| formula | system | method | remark | electron affinity from the bulk band edge for the surface with the higher vacuum level [eV] | electron affinity E_vac − E_C (bulk E_C, lower of the two faces' vacuum levels) [eV] |
|---|---|---|---|---|---|
| freestanding (110)-oriented monoclinic Hf0.5Zr0.5O2 (P21/c) thin film with a thickness of 8 cation layers | alternately stacked Hf and Zr planes, 1 × (3 O removed, 2 N put in their place) per side per 38 Å² cell | one-shot HSE06 on r2SCAN+rVV10 orbitals and geometries | not checked against measurements; the k-mesh can miss a band edge | 1.36 | 1.05 |